Task: estimate the GGA-PBEsol result for orthorhombic CdHgZn<sub>3</sub>S<sub>5</sub> in Imm2, orthorhombic.
Answer: lowest optical-branch frequency at the BZ center (negative for an imaginary mode) 30.49 cm⁻¹

Task: estimate the PET-OMAD-S (machine-learned potential) result for tetragonal Ta<sub>2</sub>Hf<sub>5</sub> in I4/mmm, tetragonal.
Answer: lowest optical-branch frequency at the BZ center (negative for an imaginary mode) 42.97 cm⁻¹

Q: What does r²SCAN give for BaSr2CaSe4 in P2/m (-1% uniaxial strain along [100])?
A: The lowest optical-branch frequency at the BZ center (negative for an imaginary mode) is 64.75 cm⁻¹.

Experiment gives AgAlS2 (chalcopyrite, I-42d) at ambient pressure a refractive index of 2.3.
Task: estimate the r²SCAN result for tetragonal AgAlS<sub>2</sub> in P-4m2, tetragonal (at 1.5 GPa).
Answer: lowest optical-branch frequency at the BZ center (negative for an imaginary mode) 63.40 cm⁻¹, relative permittivity ε<sub>r</sub> (electronic contribution, averaged over directions) 5.300, n<sub>avg</sub> (long-wavelength limit, mean over directions) 2.302 and birefringence (n<sub>e</sub> − n<sub>o</sub>) 0.140